non-crystalline HfO2 with 6.7 surface OH groups per square nanometer, tetrakis(dimethylamido)hafnium adsorbed on a full inhibitor layer of FC6H4NH2 (bound by FC6H4NH2 + OH* → C6H5NF* + H2O; 3.3 per nm²), 1.19 nm² supercell
functional: transition-state theory on HSE06-D3(BJ)//r2SCAN+rVV10
remark: not checked against measurements; one patch of a glass that a learned potential made; with estimated vibrations
Arrhenius desorption activation energy of the intact molecule at 250 °C: 0.74 eV
log10 of the rate constant for non-dissociative desorption in s⁻¹ at 150 °C: 10.3
log10 of the rate constant for non-dissociative desorption in s⁻¹ at 250 °C: 12.0
log10 of the rate constant for non-dissociative desorption in s⁻¹ at 350 °C: 13.1